Simulation summary

DFT-r2SCAN run on ScAl2GaO6 [R3] finished: electron effective mass = 0.49 m₀
DFT-PBEsol run on ordered SnS0.5Se0.5, 2D form finished: computed minimum direct band gap = 1.118 eV
HSE06@PBE run on ordered AlP0.25As0.75 [Pmm2, no. 25], +2.25% biaxial strain in the (001) plane finished: computed band gap = 1.88 eV
optB86b-vdW run on Th2P2SeS [P2_1/m, no. 11] finished: density of states N(E) averaged over approximately EF ± 0.4 eV = 0.257 states/eV per atom
DFT-PBE run on ordered Mg0.5Zn0.5O [P3m1, no. 156], +1.6% biaxial strain in the (0001) plane finished: lowest optical phonon frequency at Γ (imaginary shown as negative) = 136.9 cm^-1, average ε∞ = 3.811
PBE+U run on ReGdB4 [Pbam, no. 55] finished: maximum local spin moment = 6.860 μ_B
r2SCAN+rVV10 run on InB5As6 [Amm2] finished: density of states N(E) averaged over approximately EF ± 0.4 eV = 0.081 states/eV per atom
revPBE+D3(BJ) run on AlBNP [R3m, no. 160] (remark: doubtful: it includes the strain energy of another functional's geometry) finished: formation energy = -0.79 eV/atom
DFT-PBE run on MoP2 [C2/m], +3% biaxial strain in the (001) plane, other dimensions held finished: nearest-neighbor distance averaged over all atoms = 2.448 Å, shortest P–X distance (X in the first shell) = 2.272 Å, longest center-to-vertex distance in the P coordination polyhedron = 2.811 Å
rigid-ion Morse (force field) run on Zn2GeSnO6 [R3, no. 146] finished: lowest optical phonon frequency at Γ (imaginary shown as negative) = 139.2 cm^-1
PET-MAD-S 1.6+D3(BJ) (machine-learned potential) run on ordered Sc0.5In0.5N [C2/m, no. 12], +2% biaxial strain in the (001) plane finished: strain-induced change in total energy = 10.30 meV/atom, mean in-plane stress (negative in compression) = 6.646 GPa
DFT (LDA) run on Al2AsSb [P-4m2] finished: V/N = 25.3 Å^3/atom
DFT-PBE run on ordered Ge2.5Si0.5N4 [F-43m, no. 216], -3% biaxial strain in the (001) plane finished: computed minimum direct band gap = 1.714 eV
DFT-PBEsol run on AlBN2 [P-4m2], +1% biaxial strain in the (110) plane finished: total (electronic + ionic) dielectric constant = 10.4
DFT-PBEsol run on SbFeSe3 [R3c, no. 161] finished: net magnetic moment μ = 0.00 μ_B/atom
DFT-PBE run on MoTaV2O8 [Cmmm, no. 65], -2.25% uniaxial strain along [100] finished: V/N = 10.9 Å^3/atom